{"formula": "HfZrTi2O8", "sg": "Pm", "case": "Sb substituting for Ti (site 2 of 2), 1 in 4", "xc": "GGA-PBEsol", "net spin moment of the cell [μB]": 1, "largest spin moment on one atom [μB]": 0.139}
{"formula": "Mo1 Nb1 Se4", "sg": "Pmma, no. 51", "case": "iron-on-niobium substitution, 25% Fe doping", "xc": "HSE", "net spin moment of the cell [μB]": 2.746, "largest spin moment on one atom [μB]": 3.280}
{"formula": "Mg1 O4 Zn3", "sg": "I-42m, no. 121", "case": "nickel-on-zinc substitution (site 1 of 2), 1 of 12 replaced", "xc": "vdW-DF", "net spin moment of the cell [μB]": 2.063, "largest spin moment on one atom [μB]": 1.570}
{"formula": "Ca1 F2", "sg": "Fm-3m, no. 225", "case": "neutral calcium vacancy, 24-atom simulation cell", "xc": "r2SCAN+D3(BJ)-ATM", "net spin moment of the cell [μB]": 2, "largest spin moment on one atom [μB]": 0.199}